At the TASK level, KInMo2O8 (P-3m1) (remark: doubtful) shows a mean electron mass of 3.58 electron masses.
According to GGA-PBEsol, tetragonal BeMgSn2As4 (I-4, No. 82) has a mean electron mass of 0.06 electron masses.
According to SG4, triclinic Rb3TlSi2Se6 (P1, No. 1) has a mean electron mass of 1.44 electron masses.
According to vdW-DF3-opt1, rhombohedral Na2CaPbCl6 (R3, No. 146) has a mean electron mass of 1.36 electron masses.
At the r²SCAN level, cubic SnHg3S4 (P-43m, No. 215) shows a mean electron mass of 0.30 electron masses.
At the r2SCAN+D3(BJ)-ATM level, monoclinic CsNaMgO2 (C2/c, No. 15) shows a mean electron mass of 0.35 electron masses.
According to r²SCAN, Cs3H2F (P-3m1) (remark: doubtful) has a mean electron mass of 0.58 electron masses.
According to r2SCAN+D3(BJ)-ATM, tetragonal FrTl2NbS4 (I-42m, No. 121) (remark: doubtful) has a mean electron mass of 1.29 electron masses.
At the GGA-PBEsol level, rhombohedral CsIrTe2 (R-3m, No. 166) shows a mean electron mass of 0.21 electron masses.
At the r²SCAN level, rhombohedral ZrHgSe2 (R-3m, No. 166) shows a mean electron mass of 0.35 electron masses.
According to optPBE-vdW, Mg2ScAl3O8 (Cm) has a mean electron mass of 1.37 electron masses.
According to OFR2, Cs2Cd2OSe2 (C2/m) has a mean electron mass of 0.23 electron masses.
At the BEEF-vdW level, tetragonal InAl2P2Sb (I-4m2, No. 119) shows a mean electron mass of 0.14 electron masses.
According to r2SCAN+D4, monoclinic AuGaSe2O8 (C2/m, No. 12) has a mean electron mass of 0.58 electron masses.
According to vdW-DF2, trigonal LaY2LuO6 (P3m1, No. 156) has a mean electron mass of 2.11 electron masses.
According to r²SCAN, InAl4As3P2 (Imm2) has a mean electron mass of 0.38 electron masses.
At the LDA level, orthorhombic K2CaCdBiSb (I2_12_12_1, No. 24) shows a mean electron mass of 0.08 electron masses.
According to GGA-PBEsol, orthorhombic Mg7HgO8 (Cmmm, No. 65) has a mean electron mass of 0.31 electron masses.
According to HSE03+SOC, monoclinic LaInF4 (C2/c, No. 15) has a mean electron mass of 0.62 electron masses.
According to SCAN+rVV10, trigonal BeZn3SSe3 (P3m1, No. 156) has a mean electron mass of 0.18 electron masses.
At the rVV10 level, HfPt2S3Se3 (P3m1) (remark: doubtful: the gap is so narrow that the bands may be inverted) shows a mean electron mass of 0.41 electron masses.
At the GGA-PBEsol level, orthorhombic MgCd2Zn2Se5 (Imm2, No. 44) shows a mean electron mass of 0.10 electron masses.
According to GGA-PBEsol, rhombohedral MgZn3Ge2O8 (R-3m, No. 166) has a mean electron mass of 0.25 electron masses.
According to HSEsol, cubic MgGaBi (F-43m, No. 216) has a mean electron mass of 0.13 electron masses.